1. Ag1 In1 Sn1 Te4 (I-4), at 600 kelvin: r2SCAN+rVV10 frequency ω at which the normalized cumulative κL reaches 50% 24 cm^-1, frequency ω at which the normalized cumulative κL reaches 90% 44 cm^-1
2. O8 Si2 V3 (Pc), at 600 kelvin: r2SCAN+U frequency ω at which the normalized cumulative κL reaches 50% 89 cm^-1, frequency ω at which the normalized cumulative κL reaches 90% 215 cm^-1
3. Cu1 Ge4 O12 Yb2 (P-1), at 300 kelvin: DFT-r2SCAN frequency ω at which the normalized cumulative κL reaches 50% 52 cm^-1, frequency ω at which the normalized cumulative κL reaches 90% 176 cm^-1
4. K2CuAs (Cmcm), at 300 K: r2SCAN+rVV10 frequency ω at which the normalized cumulative κL reaches 50% 39 cm^-1, frequency ω at which the normalized cumulative κL reaches 90% 110 cm^-1
5. Fe2GeS4 (iron germanium sulfide) (Pnma), at 300 kelvin: DFT-r2SCAN frequency ω at which the normalized cumulative κL reaches 50% 48 cm^-1, frequency ω at which the normalized cumulative κL reaches 90% 113 cm^-1
6. CuGeO3 (copper germanate) (C2/m), at 600 kelvin: r2SCAN+rVV10 frequency ω at which the normalized cumulative κL reaches 50% 77 cm^-1, frequency ω at which the normalized cumulative κL reaches 90% 239 cm^-1
7. Al1 Nb1 V2 (Fm-3m), at 600 kelvin: DFT-r2SCAN frequency ω at which the normalized cumulative κL reaches 50% 142 cm^-1, frequency ω at which the normalized cumulative κL reaches 90% 239 cm^-1
8. Ga3O3(PO4) (R3m), at 300 K: DFT-r2SCAN frequency ω at which the normalized cumulative κL reaches 50% 73 cm^-1, frequency ω at which the normalized cumulative κL reaches 90% 185 cm^-1
9. hexagonal Fe3Ge, at 300 kelvin: DFT-r2SCAN frequency ω at which the normalized cumulative κL reaches 50% 103 cm^-1, frequency ω at which the normalized cumulative κL reaches 90% 197 cm^-1
10. Ca1 Cd1 P2 Sr1 (Cmc21), at 300 kelvin: r2SCAN+rVV10 frequency ω at which the normalized cumulative κL reaches 50% 44 cm^-1, frequency ω at which the normalized cumulative κL reaches 90% 119 cm^-1
11. O8 Sn1 Sr6 (Fm-3m), at 300 kelvin: DFT-r2SCAN frequency ω at which the normalized cumulative κL reaches 50% 52 cm^-1, frequency ω at which the normalized cumulative κL reaches 90% 141 cm^-1
12. O4 Se3 Sm4 (Amm2), at 600 kelvin: DFT-r2SCAN frequency ω at which the normalized cumulative κL reaches 50% 55 cm^-1, frequency ω at which the normalized cumulative κL reaches 90% 334 cm^-1
13. Ca3Al3N5 (P-1), at 600 K: DFT-r2SCAN frequency ω at which the normalized cumulative κL reaches 50% 74 cm^-1, frequency ω at which the normalized cumulative κL reaches 90% 401 cm^-1
14. N2 W1 Zn1 (P63/mmc), at 300 kelvin: DFT-r2SCAN frequency ω at which the normalized cumulative κL reaches 50% 145 cm^-1, frequency ω at which the normalized cumulative κL reaches 90% 232 cm^-1
15. Ag1 O4 Pt1 Rh1 (Imma), at 300 kelvin: DFT-r2SCAN frequency ω at which the normalized cumulative κL reaches 50% 67 cm^-1, frequency ω at which the normalized cumulative κL reaches 90% 267 cm^-1
16. Na2Ba2UO2S4 (P-1), at 300 K: DFT-r2SCAN frequency ω at which the normalized cumulative κL reaches 50% 37 cm^-1, frequency ω at which the normalized cumulative κL reaches 90% 287 cm^-1
17. Nd1 S2 Tl1 (R-3m), at 300 kelvin: r2SCAN+rVV10 frequency ω at which the normalized cumulative κL reaches 50% 66 cm^-1, frequency ω at which the normalized cumulative κL reaches 90% 133 cm^-1
18. Cr3 Cu1 O16 P4 (Pm), at 600 kelvin: r2SCAN+U frequency ω at which the normalized cumulative κL reaches 50% 72 cm^-1, frequency ω at which the normalized cumulative κL reaches 90% 155 cm^-1
19. Al4 Ba1 O8 Sr1 (Imm2), at 300 kelvin: DFT-r2SCAN frequency ω at which the normalized cumulative κL reaches 50% 65 cm^-1, frequency ω at which the normalized cumulative κL reaches 90% 392 cm^-1
20. Cu1 Ge4 O12 Tb2 (P-1), at 300 kelvin: DFT-r2SCAN frequency ω at which the normalized cumulative κL reaches 50% 50 cm^-1, frequency ω at which the normalized cumulative κL reaches 90% 176 cm^-1
21. As1 S4 Y1 (P-1), at 600 kelvin: r2SCAN+rVV10 frequency ω at which the normalized cumulative κL reaches 50% 36 cm^-1, frequency ω at which the normalized cumulative κL reaches 90% 107 cm^-1
22. Ca2 Hf1 O6 Sn1 (P21/c), at 300 kelvin: DFT-r2SCAN frequency ω at which the normalized cumulative κL reaches 50% 68 cm^-1, frequency ω at which the normalized cumulative κL reaches 90% 214 cm^-1
23. Ba2HfTiN4 (P4mm), at 600 K: DFT-r2SCAN frequency ω at which the normalized cumulative κL reaches 50% 67 cm^-1, frequency ω at which the normalized cumulative κL reaches 90% 398 cm^-1
24. Ge1 In4 Sb2 Te1 (I-42m), at 600 kelvin: r2SCAN+rVV10 frequency ω at which the normalized cumulative κL reaches 50% 28 cm^-1, frequency ω at which the normalized cumulative κL reaches 90% 70 cm^-1
25. Ca1 O8 V2 Zr1 (I-4m2), at 300 kelvin: DFT-r2SCAN frequency ω at which the normalized cumulative κL reaches 50% 87 cm^-1, frequency ω at which the normalized cumulative κL reaches 90% 254 cm^-1
26. Al1 As4 In3 (P-43m), at 300 kelvin: r2SCAN+rVV10 frequency ω at which the normalized cumulative κL reaches 50% 39 cm^-1, frequency ω at which the normalized cumulative κL reaches 90% 84 cm^-1
27. Cl3 O6 Pr3 W1 (P63/m), at 600 kelvin: DFT-r2SCAN frequency ω at which the normalized cumulative κL reaches 50% 52 cm^-1, frequency ω at which the normalized cumulative κL reaches 90% 278 cm^-1
28. cubic ytterbium pyrogermanate, at 600 kelvin: DFT-r2SCAN frequency ω at which the normalized cumulative κL reaches 50% 61 cm^-1, frequency ω at which the normalized cumulative κL reaches 90% 246 cm^-1
29. monoclinic manganese metagermanate, at 300 kelvin: r2SCAN+U frequency ω at which the normalized cumulative κL reaches 50% 62 cm^-1, frequency ω at which the normalized cumulative κL reaches 90% 186 cm^-1
30. As1 Ge1 P1 Zn1 (Cc), at 300 kelvin: DFT-r2SCAN frequency ω at which the normalized cumulative κL reaches 50% 51 cm^-1, frequency ω at which the normalized cumulative κL reaches 90% 106 cm^-1
31. FeN (iron mononitride) (F-43m), at 600 kelvin: DFT-r2SCAN (remark: These force constants put the top of the spectrum at 581 cm⁻¹, where frozen waves give 616, so the fit is doubtful) frequency ω at which the normalized cumulative κL reaches 50% 86 cm^-1, frequency ω at which the normalized cumulative κL reaches 90% 181 cm^-1
32. Mo1 O6 Sc1 Zr1 (P42nm), at 600 kelvin: r2SCAN+U frequency ω at which the normalized cumulative κL reaches 50% 88 cm^-1, frequency ω at which the normalized cumulative κL reaches 90% 251 cm^-1